Simulation summary

cubic silicon carbide (F-43m), phosphorus on the carbon sublattice at the C-core 30° Shockley partial dislocation, Burgers vector 1/6⟨112⟩, line along ⟨110⟩, glide plane (111), core structure: glide set, with its core atoms paired along the line, one defect per 12.3 Å of line by r²SCAN (remark: this method missed its lab check in Si) => binding energy to the dislocation (positive = attractive) at a Fermi level 0.49 eV above the VBM 1.24 eV, binding energy to the dislocation (positive = attractive) at a Fermi level 1.72 eV above the VBM 1.24 eV
cubic silicon (Fd-3m), gold interstitial at the 30° Shockley partial, Burgers vector 1/6⟨112⟩, line along ⟨110⟩, glide plane (111), core structure: glide set, with its core atoms paired along the line, one defect per 15.4 Å of line by HSE06 on r2SCAN geometries (remark: the same calculation in r2SCAN missed its lab check) => binding energy to the dislocation (positive = attractive) at a Fermi level 0.16 eV above the VBM 1.44 eV, binding energy to the dislocation (positive = attractive) at a Fermi level 1.11 eV above the VBM 1.88 eV